DFT results

[r²SCAN] scandium zirconium tantalum nitride ScZrTa2N4 (No. 164): elastic shear modulus = 166 GPa, Young's modulus (Y) = 420 GPa
[r²SCAN] intermetallic Rh6Sn5Bi (No. 174), (0001) face: surface energy σ = 0.98 J/m²
[r²SCAN] cobalt nickel hydride CoNi3H8 (No. 221): volume per atom = 5.4 Å^3/atom
[HSE] Al6As4O15 (No. 2): computed lowest direct bandgap = 5.43 eV